Within r²SCAN+rVV10, zinc-blende AlAs in F-43m is found to have a bulk modulus B0 of 77 GPa. In the lab, it shows a bulk modulus of 77.9 GPa (zincblende).
VNbO5 in Pnma, no. 62 was studied in DFT-r2SCAN, where its bulk modulus B0 equals 115 GPa.